First-principles data

formula & space group & case & functional & result \\
\hline
rhombohedral Ba2Pt & R-3m & - & OFR2 & density of states within about 0.2 eV of the Fermi level 0.543 states/eV per atom; mean Fermi velocity 4.306 10⁵ m/s \\
monoclinic La2Rh2Ag & P2/m & under biaxial strain of -1.2% in the (001) plane & HSE12s & density of states within about 0.2 eV of the Fermi level 0.463 states/eV per atom \\
trigonal CsGaAsH & P3m1 & - & HSE06 & computed band gap 1.60 eV \\
tetragonal CdZn4O5 & I-4m2 & - & r2SCAN0 & computed band gap 2.90 eV \\